When Mg-substituted Ge (Fd-3m, dopant site fraction 3.12%, dopant density 1.4×10²¹ cm⁻³) (periodic array of neutral dopants, at the undoped r2SCAN lattice, no spin-orbit coupling, conduction band edge taken at L) is calculated with DFT-r2SCAN (remark: not checked against measurements), the rigid-band E_V − E_F of the undoped host at the same hole density is 0.729 eV and the rigid-band DOS at E_F of the host at the same p-type carrier concentration is 6.9e+21 per eV per cm³. When ZnTe (F-43m) with a substitutional antimony concentration of 1.1×10²¹ cm⁻³ (6.25% of the tellurium sublattice) (periodic array of neutral dopants, at the undoped r2SCAN+rVV10 lattice, no spin-orbit coupling) is calculated with TASK on r2SCAN geometries (remark: not checked against measurements), the rigid-band E_V − E_F of the undoped host at the same hole density is 0.258 eV and the rigid-band DOS at E_F of the host at the same p-type carrier concentration is 6.8e+21 per eV per cm³. We ran LAK on r2SCAN geometries on BAs (F-43m) with a substitutional carbon concentration of 2.3×10²¹ cm⁻³ (6.25% of the arsenic sublattice) (periodic array of neutral dopants, at the undoped r2SCAN lattice, no spin-orbit coupling) (remark: not checked against measurements) and found that its E_V − E_F is 0.566 eV and its ε_c − ε_F is 2.279 eV. When GaSb (F-43m) with a substitutional cadmium concentration of 1.1×10²¹ cm⁻³ (6.25% of the gallium sublattice) (periodic array of neutral dopants, at the undoped r2SCAN+rVV10 lattice, no spin-orbit coupling) is calculated with LAK on r2SCAN geometries (remark: not checked against measurements), the rigid-band E_V − E_F of the undoped host at the same hole density is 0.388 eV and the rigid-band DOS at E_F of the host at the same p-type carrier concentration is 4.7e+21 per eV per cm³. We ran LAK on r2SCAN geometries on ZnTe (F-43m) with N on 1.56% of the Te sites (2.8×10²⁰ cm⁻³) (periodic array of neutral dopants, at the undoped r2SCAN+rVV10 lattice, no spin-orbit coupling) (remark: not checked against measurements) and found that its rigid-band E_V − E_F of the undoped host at the same hole density is 0.102 eV and its rigid-band DOS at E_F of the host at the same p-type carrier concentration is 4.2e+21 per eV per cm³. When ZnSe (F-43m) at a substitutional Na doping level of 6.9×10²⁰ cm⁻³ (Zn-site dopant fraction x = 3.12%) (periodic array of neutral dopants, at the undoped r2SCAN lattice, no spin-orbit coupling) is calculated with LAK on r2SCAN geometries (remark: not checked against measurements), the Fermi energy below the valence band edge for jellium doping of the pure host to the same hole density is 0.140 eV. We ran HSE06 on r2SCAN geometries on Ge (Fd-3m) with Be on 1.56% of the Ge sites (6.8×10²⁰ cm⁻³) (periodic array of neutral dopants, at the undoped r2SCAN lattice, no spin-orbit coupling, conduction band edge taken at L) (remark: not checked against measurements) and found that its rigid-band E_V − E_F of the undoped host at the same hole density is 0.489 eV and its rigid-band DOS at E_F of the host at the same p-type carrier concentration is 4.7e+21 per eV per cm³. We ran TASK on r2SCAN geometries on heavily Be-doped Si3Ge (P-4m2) with 6.25% substitution on the Ge sublattice (7.5×10²⁰ cm⁻³) (ordered alloy, periodic array of neutral dopants, at the undoped r2SCAN lattice, no spin-orbit coupling) (remark: not checked against measurements) and found that its rigid-band E_V − E_F of the undoped host at the same hole density is 0.479 eV and its rigid-band DOS at E_F of the host at the same p-type carrier concentration is 5.3e+21 per eV per cm³. When AlSb (F-43m) with a substitutional carbon concentration of 1.1×10²¹ cm⁻³ (6.25% of the antimony sublattice) (periodic array of neutral dopants, at the undoped r2SCAN+rVV10 lattice, no spin-orbit coupling) is calculated with LAK on r2SCAN geometries (remark: not checked against measurements), the E_V − E_F is 0.221 eV and the ε_c − ε_F is 1.773 eV. We ran TASK on r2SCAN geometries on GaSb (F-43m) at a substitutional Cd doping level of 5.5×10²⁰ cm⁻³ (Ga-site dopant fraction x = 3.12%) (periodic array of neutral dopants, at the undoped r2SCAN+rVV10 lattice, no spin-orbit coupling) (remark: not checked against measurements) and found that its Fermi energy below the valence band edge for jellium doping of the pure host to the same hole density is 0.272 eV. When GaSb (F-43m) with a substitutional beryllium concentration of 1.1×10²¹ cm⁻³ (6.25% of the gallium sublattice) (periodic array of neutral dopants, at the undoped r2SCAN+rVV10 lattice, no spin-orbit coupling) is calculated with LAK on r2SCAN geometries (remark: not checked against measurements), the Fermi energy below the valence band edge for jellium doping of the pure host to the same hole density is 0.387 eV. We ran TASK on r2SCAN geometries on GaP (F-43m) at a substitutional Be doping level of 3.9×10²⁰ cm⁻³ (Ga-site dopant fraction x = 1.56%) (periodic array of neutral dopants, at the undoped r2SCAN lattice, no spin-orbit coupling) (remark: not checked against measurements) and found that its Fermi energy below the valence band edge for jellium doping of the pure host to the same hole density is 0.145 eV.